First-principles data

At the DFT-r2SCAN level, Si on Ge's site next to interstitial F in diamond-cubic Ge in Fd-3m (at the measured lattice, charge +1) shows a mean Bader charge per atom for 4 Ge atoms lying 4.5 Å from the defect center of 0.01 e and a q_Bader(Ge) for one atom 4.6 Å from the defect center of 0.01 e.